With LAK on r²SCAN geometries, we obtain for an O atom (bonded to 2 In and 1 Zn; 3.11 Å from the defect) at interstitial H (charge +1; as a hydroxyl; nearest metals Zn at 2.4 Å, Zn at 2.5 Å, Zn at 2.5 Å, In at 2.7 Å and Ga at 2.9 Å) in amorphous InGaZnO4 (remark: such values missed their lab check; a learned potential made the glass) a C_Q(¹⁷O) of 4.67 MHz.